Calculated properties

PrAgSb2 (space group P4/nmm), (100) surface, 4.3 Å film
functional: optB86b-vdW+U+SOC
remark: doubtful: it includes the strain energy of another functional's geometry
surface energy: 1.0 J m-2

MgZn₂Te₃ (space group C222₁), (110) facet, 5.9 Å film
functional: AM05
remark: doubtful: it includes the strain energy of another functional's geometry
surface energy: 0.3 J m-2

HfTi₂CrC₄ (space group C2/m), (010) facet, 4.6 Å film
functional: PBEsol
surface energy: 3.4 J m-2

Zr₂InN (space group Cmcm), (001) facet, 6.9 Å film
functional: HSEsol
remark: doubtful: it includes the strain energy of another functional's geometry
surface energy: 1.5 J m-2